crystal & symmetry & method & shear modulus G [GPa] & E [GPa] \\
\hline
cubic AuReTa₆ & Pm3̄ & r2SCAN & 112 & 291 \\
LiNbO3-type nickel titanate & - & r2SCAN+U & 85 & 223 \\
tetragonal Ti₂NiLa₂Ca₂N₆ & I4/mmm & r2SCAN & 47 & 127 \\
Fe2Pd3CuAl6 & P4/mmm & r2SCAN & 83 & 209 \\